Calculated properties

When SrTeS2 (C2/c) is calculated with r2SCAN + SOC (remark: The undoped crystal's own electrons and holes change the coefficient by 10 μV/K or more up to 10¹⁹ per cm³ at 900 K, and the second set's often at heavier doping and lower temperature too. Those values, of which some even have their sign reversed, hang on the gap, and on giving electrons and holes the same relaxation time. r2SCAN usually makes a gap too narrow. HSE06 gives these bands a gap of 1.45 eV), the equilibrium electron-hole pair density of the undoped crystal at 600 K is 2.9e+16 per cm³ and the equilibrium electron-hole pair density of the undoped crystal at 900 K is 1.1e+18 per cm³. We ran r2SCAN + SOC on AgAlGeSe4 (I-4, #82) and found that its equilibrium electron-hole pair density of the undoped crystal at 900 K is 3.5e+15 per cm³. When BaCa2Sb2 (P-3m1, #164) is calculated with r2SCAN + SOC, the equilibrium electron-hole pair density of the undoped crystal at 900 K is 3.5e+16 per cm³. When CdZnTe2 (P3m1) is calculated with r2SCAN + SOC, the equilibrium electron-hole pair density of the undoped crystal at 600 K is 5e+14 per cm³ and the equilibrium electron-hole pair density of the undoped crystal at 900 K is 2.8e+16 per cm³. When MgBeSi2As4 (I-4) is calculated with r2SCAN + SOC, the equilibrium electron-hole pair density of the undoped crystal at 900 K is 1.5e+16 per cm³. When Sc3IrC4 (C2/m) is calculated with r2SCAN + SOC (remark: The undoped crystal's own electrons and holes change the coefficient by 10 μV/K or more up to 10²¹ per cm³ at 300 K, up to 10²¹ at 600 K and up to 10²¹ at 900 K, and the second set's often at heavier doping and lower temperature too. Those values hang on the overlap, and on giving electrons and holes the same relaxation time. r2SCAN can close a real gap), the equilibrium electron-hole pair density of the undoped crystal at 300 K is 4.8e+20 per cm³, the equilibrium electron-hole pair density of the undoped crystal at 600 K is 6.7e+20 per cm³ and the equilibrium electron-hole pair density of the undoped crystal at 900 K is 9.2e+20 per cm³. When BaSi2P2 (P4_2mc, #105) is calculated with r2SCAN + SOC (remark: The undoped crystal's own electrons and holes change the coefficient by 10 μV/K or more up to 10¹⁸ per cm³ at 900 K, and the second set's often at heavier doping and lower temperature too. Those values hang on the gap, and on giving electrons and holes the same relaxation time. r2SCAN usually makes a gap too narrow. HSE06 gives these bands a gap of 1.33 eV), the equilibrium electron-hole pair density of the undoped crystal at 600 K is 4.3e+15 per cm³ and the equilibrium electron-hole pair density of the undoped crystal at 900 K is 2e+17 per cm³. When SrZnBi2 (I4/mmm, #139) is calculated with HSE06 + SOC, the equilibrium electron-hole pair density of the undoped crystal at 300 K is 1.1e+20 per cm³, the equilibrium electron-hole pair density of the undoped crystal at 600 K is 2.1e+20 per cm³ and the equilibrium electron-hole pair density of the undoped crystal at 900 K is 3.4e+20 per cm³. We ran r2SCAN + SOC on InAsSe3 (C2/m) (remark: The undoped crystal's own electrons and holes change the coefficient by 10 μV/K or more up to 10¹⁹ per cm³ at 600 K and up to 10²⁰ at 900 K, and the second set's often at heavier doping and lower temperature too. Those values, of which some even have their sign reversed, hang on the gap, and on giving electrons and holes the same relaxation time. r2SCAN usually makes a gap too narrow. HSE06 gives these bands a gap of 0.87 eV) and found that its equilibrium electron-hole pair density of the undoped crystal at 300 K is 1.1e+16 per cm³, its equilibrium electron-hole pair density of the undoped crystal at 600 K is 1.7e+18 per cm³ and its equilibrium electron-hole pair density of the undoped crystal at 900 K is 1.1e+19 per cm³. We ran r2SCAN + SOC on CsAu3S2 (P-3m1) and found that its equilibrium electron-hole pair density of the undoped crystal at 900 K is 4.4e+14 per cm³. We ran r2SCAN + SOC on MgCdZn2O4 (I-42m) and found that its equilibrium electron-hole pair density of the undoped crystal at 900 K is 2.2e+16 per cm³. We ran r2SCAN + SOC on HfGeTe4 (Cmc2_1, #36) (remark: The undoped crystal's own electrons and holes change the coefficient by 10 μV/K or more up to 10¹⁸ per cm³ at 600 K and up to 10¹⁹ at 900 K, and the second set's often at heavier doping and lower temperature too. Those values hang on the gap, and on giving electrons and holes the same relaxation time. r2SCAN usually makes a gap too narrow. HSE06 gives these bands a gap of 0.64 eV) and found that its equilibrium electron-hole pair density of the undoped crystal at 300 K is 4.5e+15 per cm³, its equilibrium electron-hole pair density of the undoped crystal at 600 K is 8.2e+17 per cm³ and its equilibrium electron-hole pair density of the undoped crystal at 900 K is 7.2e+18 per cm³.